DFT results

HISS predicts that a Ge dangling bond (backed by three O) with Sb in place of the Ge near the interface of GeO2 on Ge(001) (3.6 Å into the amorphous GeO2 from interface 2) (remark: one site in one model; shallow levels aren't counted) has a stable charge across the gap of Ge of 0.00 e.